Calculated properties

Q: What does GGA-PBE give for the (101) facet of In2Ni in I4/mcm, no. 140 (8.4 Å thick film)?
A: The mean nearest-neighbour (NN) spacing is 2.640 Å, the slab thickness between the outermost nuclei is 7.089 Å and the shortest nearest-neighbor distance is 2.593 Å.